Simulation summary

BEEF-vdW predicts that YScSi3Ge3 [C2/m] (remark: doubtful: it includes the strain energy of another functional's geometry) has an energy of mixing from Y2Si3Ge3 and Sc2Si3Ge3 in the C2/m structure of 15.22 meV/atom.